{"compound": "gaseous WF5(OH)⁻", "system": "doublet, anion of: pentafluoro(hydroxo)tungsten", "method": "ωB97X-D3(BJ)", "zero-point energy [eV]": 0.656, "lowest harmonic wavenumber [cm-1]": 118, "highest harmonic wavenumber [cm-1]": 3837}
{"compound": "binding of C₈H₄O₄²⁻ to [Ni(H₂O)₆]²⁺ yielding [Ni(C₈H₄O₄)(H₂O)₅] + H₂O in aqueous solution", "system": "ligand, in any protonation state: phthalate", "method": "ωB97M-V/SMD//B3LYP-D4 with no outer waters", "remark": "this method missed its lab check; the method's mean absolute error on like measurements is 8.1 log units", "log10 of the binding constant at 25 °C": 12.4, "standard Gibbs energy of reaction at 25 °C [kJ/mol]": -70.9}
{"compound": "gas-phase reaction In(allyl)Me2 → InMe2 + allyl", "method": "a collision-limit estimate on PBE0-D3(BJ)", "remark": "not checked against measurements", "log10 of an upper bound on the high-pressure rate constant in s⁻¹ (200 °C)": -2.9, "log10 of an upper bound on the high-pressure rate constant in s⁻¹ (300 °C)": 0.9, "log10 of an upper bound on the high-pressure rate constant in s⁻¹ (400 °C)": 3.5}
{"compound": "Y/Ta co-substituted Pca2₁ HfO₂ (Y on 3.12% of cation sites, Ta on 3.12% of cation sites)", "system": "zero stress, single Hf₃₀YTaO₆₄ SQS, single domain, axis 1 ∥ long axis, axis 3 ∥ P (fluorite reference)", "method": "PBEsol", "remark": "not checked against measurements", "piezoelectric constant e33 [C/m²]": -1.35, "piezoelectric constant e31 [C/m²]": -1.61, "piezoelectric constant e32 [C/m²]": -1.41, "piezoelectric constant e15 [C/m²]": -0.23, "piezoelectric constant e24 [C/m²]": 0.70}
{"compound": "PF* → F* + P* on Ni-terminated δ-Ni₂Si(100) (b < a < c setting)", "method": "RPBE//rev-vdW-DF2", "remark": "not checked against measurements; the surface itself rearranges", "reaction energy (each species adsorbed separately) [eV]": -0.67}
{"compound": "a shorted capacitor of polar (Pca21) ZrO2 (001) between W(110) electrodes", "system": "4 cation planes thick, bcc W strained to fit the film, abrupt single-domain model, polarization counted from cubic fluorite, planes counted from the interface that the polarization points away from", "method": "r²SCAN+rVV10", "remark": "not checked against measurements", "mean cation Bader charge in cation plane 1 [e]": 2.47, "mean cation Bader charge in cation plane 2 [e]": 2.68, "mean cation Bader charge in cation plane 3 [e]": 2.67, "mean cation Bader charge in cation plane 4 [e]": 2.28}
{"compound": "cyclo[C(CCH)CHCH(O)CHCH] adsorbed on Ru(10-11)", "method": "RPBE//rev-vdW-DF2", "remark": "the same calculation in rev-vdW-DF2 missed its lab check", "formation energy (against CH4(g), H2O(g) and H2(g)) [eV]": 9.05}
{"compound": "Si–N bond cleavage in Si(OH)₃-N(CH₃)₂ (a cluster model of SiCN) by F⁻ in aqueous solution", "system": "extra explicit waters: 3, etchant: 1 M, mechanism: associative", "method": "ωB97M-V/SMD//B3LYP-D4", "remark": "this method missed its lab check; the change with temperature is unreliable; ωB97M-V's Si-N barriers are far below those from measured etch rates", "Gibbs energy barrier at 80 °C (largest rise from the reactants or any minimum reached first) [kJ/mol]": 59.3, "log10 of the Eyring rate per bond in s⁻¹ (80 °C, 1 mol/L of etchant)": 4.1}
{"compound": "ZrO₂ (Pca2₁) doped with Ti at 6.25% of the cation sublattice", "system": "(001) film, +1% epitaxial strain, one Zr₃₀Ti₂O₆₄ SQS supercell", "method": "LDA", "remark": "not checked against measurements", "mean static permittivity (at fixed strain)": 28.2, "static permittivity normal to the film (at fixed strain)": 29.5, "mean optical permittivity": 5.63, "static permittivity along the long axis a (at fixed strain)": 23.5, "static permittivity along b (at fixed strain)": 31.7, "static permittivity along the polar axis c (at fixed strain)": 29.5}
{"compound": "borophosphosilicate glass with three B and two P to 14 Si (modelled as Si28B6P4O75)", "system": "reaction P-O + NH3 → P-NH2 + H-O of one molecule with one P-O bond, at one 1.56 Å bond picked for a low transition state, with the attacked P bonded to 4 O, and the leaving O to 1 B and 1 P at an angle of 110° to the bond", "method": "PBE0-D3(BJ) on r²SCAN+rVV10 geometries", "remark": "barely checked against measurements; the glass is a bond-switching model; other bonds change too; probably about 0.2 eV too low, to judge by coupled cluster on molecules; the highest of 2 saddles", "activation barrier (from the molecule's lowest state beside the bond) [eV]": 1.30}
{"compound": "DMAC on Ge(110) with every top-layer Ge atom capped by one H", "system": "intact molecule, surface coverage 0.74 nm^-2", "method": "r²SCAN+rVV10", "deformation energy of the surface [eV]": 0.04, "deformation energy of the adsorbate [eV]": 0.11, "interaction energy of the deformed adsorbate and surface [eV]": -0.70, "nonlocal dispersion term of the adsorption energy [eV]": -0.26}
{"compound": "SnO₂ (P42/mnm) doped on the Sn site at an atomic ratio Zr/(Zr+Sn) of 6.25% (1.7×10²¹ cm⁻³)", "system": "neutral dopants on a regular lattice, r2SCAN cell of the dopant-free crystal, SOC off", "method": "HSE06 on r²SCAN geometries", "remark": "not checked against measurements", "shift of the valence band edge on doping (aligned at the host's cores) [eV]": 0.005, "spectral weight kept by the valence band edge [%]": 100, "share of the valence band edge on Zr [%]": 0.0, "shift of the conduction band edge on doping (aligned at the host's cores) [eV]": 0.282, "spectral weight kept by the conduction band edge [%]": 91, "share of the conduction band edge on Zr [%]": 0.8}